DFT results

rev-vdW-DF2 on r2SCAN+rVV10 geometries run on amorphous SiO₂ structure of typical density obtained via bond-switching moves, reaction Si-O + H2O → Si-OH + H-O of one molecule with one Si-O bond, a single 1.64 Å bond, picked for its low product energy, between the attacked Si (bound to 4 O) and the leaving O (bound to 2 Si, bond angle 143°) (remark: the same calculation in r2SCAN+rVV10 missed its lab check on reaction energies; the glass is a bond-switching model) finished: reaction energy ΔE referenced to the isolated molecule and the bare glass, negative if favorable = -0.74 eV
optB88-vdW//rev-vdW-DF2 run on reaction Mo(CH3NCH2)(N(CH3)2)3* → Mo(N(CH3)2)3* + CH3NCH2* on Mo(110) (remark: this method puts whole depositions too far uphill) finished: reaction energy with each species adsorbed separately = -1.20 eV
RPBE//rev-vdW-DF2 run on the reaction cyclo[CCCH2CH2CHCHCH2CH2]* → cyclo[CCCH2CH2CHCHCH2CH]* + H* on Ru(0001) (remark: not checked against measurements) finished: reaction energy with each species adsorbed separately = -0.14 eV
r2SCAN+rVV10//rev-vdW-DF2 run on CH₃NH* → CH₂NH* + H* on Ru/Si-terminated RuSi(110) with the CsCl structure (remark: not checked against measurements) finished: reaction energy with each species adsorbed separately = 0.38 eV
rev-vdW-DF2 run on the reaction NHN* → NH* + N* on Rh(111) (remark: not checked against measurements) finished: reaction energy with each species adsorbed separately = -1.49 eV
rev-vdW-DF2 run on BHOC(CF₃)(CHC(CF₃)(O))* → BOC(CF₃)(CHC(CF₃)(O))* + H* on Ir(111) (remark: not checked against measurements) finished: reaction energy with each species adsorbed separately = -0.61 eV
r2SCAN+rVV10//rev-vdW-DF2 run on step in which adsorbed CoCl₂ and adsorbed H react to give adsorbed CoCl and adsorbed HCl on Co(0001) (remark: this method puts whole depositions too far uphill) finished: reaction energy with each species adsorbed separately = 1.92 eV
r2SCAN+rVV10//rev-vdW-DF2 run on reaction SiI* + H* → HI* + Si* on Si-terminated tetragonal MoSi2(112) precovered with 7.3 Si per nm², supercell area of 1.24 nm² (remark: not checked against measurements; the surface itself rearranges; the layer rearranges into a lower form than its reference; an adsorbed state may be short-lived; the search may have missed a lower arrangement of the layer) finished: reaction energy with each species adsorbed separately = 1.27 eV
rev-vdW-DF2//r2SCAN+rVV10 run on clean Cu(111), reaction [CH3O3S]* + HfCp(NMe2)3 → NMe2* + [CH3O3S]Hf(C5H5)(NMe2)2* (HfCp(NMe2)3 = (cyclopentadienyl)tris(dimethylamido)hafnium) at a full inhibitor layer of methanesulfonic acid (bound by MeSO3H → CH3SO3* + ½ H2; 5.4 per nm²), less one molecule per cell,, surface cell area 1.48 nm² (remark: not checked against measurements; the reference layer relaxed to a lower form) finished: energy change of reaction from isolated reactants to adsorbed products = -0.31 eV
optB88-vdW//rev-vdW-DF2 run on reaction Ta((CH3)3CN)(N(CH3)2)2* → Ta(N(CH3)2)2* + (CH3)3CN* on Si-terminated TaSi2(10-12) (remark: this method puts whole depositions too far uphill) finished: reaction energy with each species adsorbed separately = -0.15 eV
HSE06-D3(BJ)//r2SCAN+rVV10 run on amorphous TiO₂ film surface with an areal OH density of 4.1/nm², reaction O-H* + HfCl4 → O-HfCl3* + HCl at a full inhibitor layer of pyridine (bound by pyridine + H* → C5H6N*; 1.4 per nm²), surface cell area 1.46 nm² (remark: not checked against measurements; includes a rearrangement of the surface; one patch of a glass that a learned potential made; the reference layer relaxed to a lower form) finished: ΔE_rxn (separated reactants → separated products) = -0.59 eV
optB88-vdW//rev-vdW-DF2 run on the reaction Ta(CH3)I4* → TaI4* + CH3* on Al-terminated Al3Ta(110) (remark: this method puts whole depositions too far uphill) finished: reaction energy with each species adsorbed separately = -1.01 eV
r2SCAN+rVV10 run on amorphous HfO2 with 6.7 OH per nm², reaction O-H* + Hf(NMe2)4 → O-Hf(NMe2)3* + HNMe2 (Hf(NMe2)4 = tetrakis(dimethylamido)hafnium) at a full inhibitor layer of 1,2,4-triazole (bound by triazole + OH* → C2H2N3* + H2O; 4.2 per nm²), 1.19 nm² cell (remark: not checked against measurements; a surface atom is drawn up, over an unknown barrier; one patch of a glass that a learned potential made) finished: energy change of reaction from isolated reactants to adsorbed products = -0.30 eV, ΔE_rxn (separated reactants → separated products) = 0.03 eV
rev-vdW-DF2 run on surface decomposition of CH₃* to CH₂* + H* on the Al termination of RuAl(100) (remark: not checked against measurements) finished: reaction energy with each species adsorbed separately = 0.78 eV
RPBE//r2SCAN+rVV10 run on (2×1) Ge(100) with one bromine atom chemisorbed on each atom of the surface dimers, etch step (*Ge)2GeBr2 + HF(g) → (*Ge)GeBr2F + *GeH (HF breaking the Ge-Ge back bond; once the site has reacted with 1 Br2), cell area 1.28 nm² (remark: not checked against measurements; a ligand bridges two atoms, which the equation doesn't show; includes the strain of a crowded layer; other bonds change too) finished: ΔE (separated reactants → product) = 0.09 eV
rev-vdW-DF2//r2SCAN+rVV10 run on amorphous Al₂O₃ film surface with an areal OH density of 7.2/nm², reaction [C6H6N]* + AlMe2(OiPr) → Me* + [C6H6N]AlMe(OiPr) (AlMe2(OiPr) = isopropoxodimethylaluminium) at a full inhibitor layer of aniline (bound by aniline + OH* → C6H6N* + H2O; 4.5 per nm²), surface cell area 1.11 nm² (remark: not checked against measurements; one patch of a glass that a learned potential made; the slab has a lower form) finished: energy change of reaction from isolated reactants to adsorbed products = -0.19 eV, ΔE_rxn (separated reactants → separated products) = 0.54 eV